Calculated properties

PBE0-D3(BJ)//ωB97X-D3(BJ) run on protonolysis reaction TiBr₄(g) + CH₃OH(g) → Ti(CH₃O)Br₃(g) + HBr(g) (remark: the same calculation in ωB97M-V missed its lab check on transition metals' reaction enthalpies) finished: heat of reaction ΔH at 298 K = -15.7 kJ mol⁻¹
ωB97M(2)//PBE0-D3(BJ) run on gas-phase reaction Sb(NHtBu)3 → Sb(NH2)(NHtBu)2 + Me2C=CH2 (remark: not checked against measurements) finished: heat of reaction at 298 K (ΔH, negative if exothermic) = 65.8 kJ mol⁻¹
optB88-vdW//PBE0-D3(BJ) run on the gas-phase reaction tmeda → 2 CH3N(CH2)CH3, tmeda: tetramethylethylenediamine (remark: not checked against measurements) finished: ΔH_rxn at 298 K = 267.8 kJ mol⁻¹
r²SCAN-D4//PBE0-D3(BJ) run on gas-phase reaction AlH2(CH3) → AlH(CH2) + H2 (remark: not checked against measurements) finished: ΔH_rxn at 298 K = 271.4 kJ mol⁻¹